Computed values

Crystal  Symmetry  Method  Remark  Enthalpy of mixing ΔH_mix with respect to pure Fm-3m strontium and Fm-3m lithium [meV per atom]
tetragonal SrLi  P4/mmm, no. 123  WC  doubtful: it includes the strain energy of another functional's geometry  21.34